First-principles data

* ZnSiCl6 (R-3): WC computed smallest direct gap 2.167 eV
* Sn2S3Se (Pm), +3% isotropic strain within the (100) plane: HSE06 computed smallest direct gap 1.513 eV
* AsSbSTe2, 2D sheet, biaxially strained in plane by -1.5%: HSE06@PBE computed smallest direct gap 1.562 eV
* CdAs2O6 (cadmium metaarsenate) (P-31m): LAK computed smallest direct gap 3.061 eV